(1 1 1) InOF surface (Fddd), half a plane of F termination above In, from the bulk band edges | HSE06 | electron affinity: 6.19 eV
hexagonal La₂O₃, vacancy–Ge defect pair (V(La)–Ge(La)) | r2SCAN (remark: the host may rearrange around Ge_La–v_La(-4); Ge_La–v_La(-4) may not be converged; Ge_La–v_La can rearrange into a lower defect) | transition level above valence band (-2/-4): 3.05 eV